Calculated properties

Compound	Space group	System	Functional	Remark	Result
the reaction Ni(Me-amd)2(g) + 4 H2O2(g) → Ni(s) + 4 CO2(g) + 4 HCN(g) + 11 H2(g)	-	Me-amd: N,N'-dimethylacetamidinate	ωB97M-V with measured sublimation enthalpies	this method missed its lab check	ΔrH(298 K) -6.10 eV
adsorbed HI on a bare monoclinic ZrO2 (-111) surface	-	associative (non-dissociative) adsorption at 0.75 nm⁻²	RPBE-D3//r²SCAN+rVV10	not checked against measurements; at best metastable, as a reacted form is lower in r2SCAN+rVV10	adsorption energy (negative if bound) -0.40 eV
Ge(111) with a single hydrogen atom chemisorbed on each first-layer germanium atom	-	etch step (*Ge)GeH(OH)2 + H2O(g) → *GeH + GeH(OH)3(g) (H2O breaking the last Ge-Ge back bond), lateral cell size: 1.25 nm²	r²SCAN+rVV10	its k-points omit Γ, so the gap may be too wide	highest occupied level of the slab relative to the vacuum level before reaction -4.74 eV; pre-reaction lowest unoccupied energy level of the slab with respect to vacuum -3.25 eV; top of the slab's occupied states relative to vacuum at the end of the step, with any evolved gas removed -4.69 eV
cubic yttria	-	Co dopant on an Y site, global-minimum configuration found for each charge state	HSE06	the supercell may bias an open shell's anisotropy; not checked against measurements	minimum dE_f/dε over defect orientations for biaxial tensile strain in the (001) plane, charge state 0 102 meV/%; maximum dE_f/dε over defect orientations for biaxial tensile strain in the (001) plane, charge state 0 136 meV/%; rate of change of the formation energy with uniaxial-stress tensile strain along [110], q = 0, lowest value over orientations 23 meV/%; strain derivative of the defect formation energy for uniaxial stress along [110] (tensile strain positive), charge state 0, maximum over defect orientations 75 meV/%
amorphous In-Ga-Zn oxide (In:Ga:Zn = 2:1:2)	-	Ga atom (bonded to 4 O; 2.35 Å from the defect) at an O vacancy holding two H (charge +2; as one H on metal and a hydroxyl; the missing O was bonded to 1 In, 1 Ga and 1 Zn; nearest metals Ga at 1.7 Å, In at 2.3 Å, Zn at 2.4 Å, In at 3.3 Å and Zn at 3.4 Å)	r2SCAN	not checked against measurements; a learned potential made the glass; without the cell's charged background, about 0.2 eV higher per unit of positive charge; with the core hole its sign may differ	initial-state Ga 1s core-level binding energy shift relative to the Ga average in the defect-free film 0.35 eV; initial-state chemical shift of the Ga 1s XPS binding energy from the same atom's defect-free value 0.41 eV
ZrSiO4	I41/amd	Al on Si's site next to Y on Zr's site, charge -1, spin 1/2, about Cs symmetry, nucleus: Si with 4 O at 1.62 to 1.63 Å, 3.41 Å from the atom with the most spin	PBEsol on HSE06 geometries	-	N↑ − N↓ in the atom's Voronoi cell -0.001 electrons
polar o-ZrO2 with 6.25% of the cations replaced by Tm and 1.56% of the O sites left vacant as compensation	-	zero stress, single Zr30Tm2O63 SQS, single domain, axis 1 ∥ long axis, axis 3 ∥ P (fluorite reference)	r2SCAN	not checked against measurements	piezoelectric charge coefficient (d33) -1.6 pm/V; piezoelectric charge coefficient (d31) -2.6 pm/V; piezoelectric charge coefficient (d32) -3.1 pm/V; piezoelectric charge coefficient (d15) -3.1 pm/V; piezoelectric charge coefficient (d24) 8.9 pm/V; d33,f (clamped film, along c) -3.39 pm/V
reaction TiCpCl3(g) + 7/2 SiH3CH3(g) → TiSi2(s) + 17/6 CH3CCH(g) + 3/2 SiCl2(g) + 22/3 H2(g)	-	-	CCSD(T) with measured sublimation enthalpies and rev-vdW-DF2's formation energy of the solid	-	ΔrH(298 K) 8.46 eV
bare Pt(111) facet	-	reaction W(CO)6 → W(CO)5* + CO* (dissociative adsorption), 1.07 nm² simulation cell	r²SCAN+rVV10	its electronic state is in doubt	d(W–C) at the TS (bond cleaved) 2.75 angstrom; lower bound on ν‡ (imaginary mode, absolute value) 127 cm-1
a-Ga-Zn-O (cation ratio Ga:Zn = 2:1)	-	Zn atom (bonded to 5 O; 3.65 Å from the defect) at an O vacancy (charge +2; the missing O was bonded to 2 Ga and 1 Zn; nearest metals Ga at 2.0 Å, Ga at 2.3 Å, Zn at 2.5 Å, Ga at 3.1 Å and Ga at 3.4 Å)	LAK on r²SCAN geometries	such values missed their lab check; a learned potential made the glass; includes a lasting rearrangement of the glass; the sign means little, as η is near 1	⁶⁷Zn NQCC (C_Q) -23.6 MHz
reaction MoCp(CO)2(NO)(g) + 8/3 O3(g) → Mo(s) + 4 CO2(g) + 3 CO(g) + 5/2 H2(g) + 1/2 N2(g)	-	-	CCSD(T) with measured sublimation enthalpies	-	ΔrH(298 K) -21.63 eV
MnCl2(10-14)	-	reaction Mn* + 2 Cl* + en(g) → Mn vacancy + MnCl2(en)(g) (en = ethylenediamine) at a top Mn atom (originally bonded to 5 Cl), in-plane supercell area: 1.58 nm2	ωB97M-V//r²SCAN+rVV10	not checked against measurements	overall reaction energy per atom removed 1.10 eV